Compound  Space group  Case  Theory  Remark  Result
orthorhombic RhSi  Pnma  (100) surface, outer planes as cut: Rh2/Si/Si/Rh2 at depths of 0.0/1.0/1.8/2.8 Å, axes: 5.6 × 3.1 × 6.4 Å  RPBE//rev-vdW-DF2  not checked against measurements  surface energy (at mid-range chemical potentials) 2.39 J m⁻²
a free-standing (110) film of 6 cation layers cut from polar orthorhombic (Pca21) Hf0.5Zr0.5O2  -  polar axis c, Hf and Zr in alternate planes, bare  r²SCAN on r²SCAN+rVV10 geometries  not checked against measurements  surface energy (mean of both faces) 1.71 J m⁻²; energy measured from that of the bulk P21/c monoclinic structure 708.5 meV per cation; energy of the parent bulk crystal relative to the bulk monoclinic (P21/c) phase 55.3 meV per cation; abs. face-to-face vacuum-level offset 0.00 eV
a free-standing (110) film of 8 cation layers cut from polar orthorhombic (Pca21) ZrO2  -  polar axis c, with 1 HF taken up on each face per 37 Å² cell  r²SCAN+rVV10  not checked against measurements  surface energy (mean of both faces, relative to the crystal and free HF at 0 K) 0.67 J m⁻²; total energy referenced to the bulk monoclinic (P21/c) crystal and isolated HF molecules at T = 0 K 229.2 meV per cation; energy of the parent bulk crystal relative to the bulk monoclinic (P21/c) phase 34.8 meV per cation; integral adsorption energy per HF, starting from the uncovered film (negative for exothermic uptake) -2.818 eV
5-cation-layer free-standing (100) slab of α-PbO2-structured TiO2 (Pbcn)  -  indexed on a 4.5 × 5.5 × 4.9 Å cell, bare  r²SCAN+rVV10  not checked against measurements  surface energy (mean of both faces) 1.72 J m⁻²; abs. face-to-face vacuum-level offset 0.00 eV
a free-standing (-101) film of 8 cation layers cut from monoclinic (P21/c) HfO2  -  with 1 × (O replaced by NH) on each face per 35 Å² cell  LDA on r²SCAN+rVV10 geometries  not checked against measurements  surface energy (mean of both faces, relative to the crystal and free NH3 and H2O at 0 K) 2.12 J m⁻²; excess energy over the bulk monoclinic (P21/c) polymorph and free NH3 and H2O molecules at 0 K 574.8 meV per cation; reaction energy ΔE per replacement of O with NH on the pristine film, consuming NH3 and releasing H2O (negative if favourable) 0.889 eV
trigonal Ni2Al3  P-3m1  (10-10) surface, outer planes as cut: AlNi/AlNi/Al/AlNi at depths of 0.0/1.2/2.3/3.5 Å, axes: 4.0 × 4.0 × 4.9 Å  RPBE//rev-vdW-DF2  not checked against measurements  surface energy (at mid-range chemical potentials) 1.85 J m⁻²
cubic Ta  Im-3m  (5 5 -2) face, unreconstructed, vicinal to (110)  LDA on rescaled PBEsol geometries  not checked against measurements  surface energy 2.93 J m⁻²
hexagonal WAl5  P6322  (0001) surface, outer planes as cut: Al2W/Al3/Al2W/Al3 at depths of 0.0/2.2/4.4/6.6 Å  optB88-vdW//rev-vdW-DF2  not checked against measurements  surface energy (at mid-range chemical potentials) 2.00 J m⁻²
a free-standing (001) film of 6 cation layers cut from θ (C2/m) Al2O3  -  indexed on a 11.8 × 2.9 × 5.6 Å cell, 2×1 cell, with 1 × (O replaced by 2 F) on each face per 34 Å² cell  PBEsol on r²SCAN+rVV10 geometries  not checked against measurements  surface energy (mean of both faces, relative to the crystal and free HF and H2O at 0 K) 0.80 J m⁻²; energy relative to the bulk α (corundum, R-3c) phase and free HF and H2O at 0 K 236.9 meV per cation; energy of the crystal that it was cut from relative to the bulk α (corundum, R-3c) phase 94.7 meV per cation; ΔE per O → 2 F exchange vs. the bare slab (HF in, H2O out, negative if favorable) -3.311 eV; abs. face-to-face vacuum-level offset 0.00 eV
orthorhombic Ni2Si  Pnma  (101) surface, outer planes as cut: Ni/Ni/Si/Ni at depths of 0.0/0.9/1.1/1.4 Å, axes: 5.0 × 3.7 × 7.0 Å  RPBE//rev-vdW-DF2  not checked against measurements  surface energy (at mid-range chemical potentials) 1.95 J m⁻²
freestanding (110)-oriented film of rocksalt MgO (Fm-3m, 10 cation layers thick)  -  2×2 cell, with 2 × (O replaced by 2 F) on each face per 50 Å² cell  PBEsol on r²SCAN+rVV10 geometries  not checked against measurements  surface energy (mean of both faces, relative to the crystal and free HF and H2O at 0 K) 0.14 J m⁻²; energy relative to the bulk rock salt (Fm-3m) phase and free HF and H2O at 0 K 21.0 meV per cation; ΔE per O → 2 F exchange vs. the bare slab (HF in, H2O out, negative if favorable) -3.449 eV; abs. face-to-face vacuum-level offset 0.00 eV
cubic TiN  Fm-3m  nitrogen-terminated (111) face, unreconstructed  DFT (PBEsol)  not checked against measurements  surface energy (chemical potentials midway between the pure elements' limits) 3.85 J m⁻²
a free-standing (001) film of 5 cation layers cut from α-PbO2-type (Pbcn) SnO2  -  indexed on a 4.7 × 5.7 × 5.2 Å cell, bare  one-shot HSE06 on r²SCAN+rVV10 orbitals and geometries  not checked against measurements  surface energy (mean of both faces) 1.56 J m⁻²; energy difference ΔE relative to the bulk tetragonal rutile (P42/mnm) phase 587.6 meV per cation; ΔE_bulk of the parent crystal vs. rutile (P42/mnm) 59.5 meV per cation
isolated slab of 6 cation layers cleaved from bulk α-Ga2O3 (corundum, R-3c) along the (0001) plane  -  indexed on a 5.0 × 5.0 × 13.4 Å cell, bare  r²SCAN on r²SCAN+rVV10 geometries  not checked against measurements  surface energy (mean of both faces) 1.26 J m⁻²; energy relative to the bulk β (C2/m) phase 311.7 meV per cation; energy of the crystal that it was cut from relative to the bulk β (C2/m) phase 28.6 meV per cation; abs. face-to-face vacuum-level offset 0.01 eV
freestanding (110)-oriented film of rocksalt ZnO (Fm-3m, 5 cation layers thick)  -  bare  HSE06 on r²SCAN+rVV10 geometries  not checked against measurements; unsure, as the film's gap is nearly or fully closed in r2SCAN+rVV10  surface energy (mean of both faces) 1.66 J m⁻²; excess energy over wurtzite bulk (P63mc) 797.2 meV per cation
a free-standing (10-10) film of 6 cation layers cut from wurtzite (P63mc) AlN  -  bare  one-shot HSE06 on r²SCAN+rVV10 orbitals and geometries  not checked against measurements  surface energy (mean of both faces) 2.37 J m⁻²; excess energy over wurtzite bulk (P63mc) 379.2 meV per cation
orthorhombic PtSi  Pnma  (201) surface, outer planes as cut: Pt/Si/Si/Pt at depths of 0.0/0.3/0.6/0.9 Å, axes: 5.7 × 3.6 × 6.0 Å  optB88-vdW//rev-vdW-DF2  not checked against measurements  surface energy 1.53 J m⁻²
cubic RhAl  Pm-3m  (111) surface, outer planes as cut: Al/Rh/Al/Rh at depths of 0.0/0.9/1.7/2.6 Å  RPBE//rev-vdW-DF2  not checked against measurements  surface energy (at mid-range chemical potentials) 1.94 J m⁻²
cubic Rh  Fm-3m  (775) surface, unreconstructed, vicinal to (111)  DFT (PBEsol)  not checked against measurements  surface energy 2.63 J m⁻²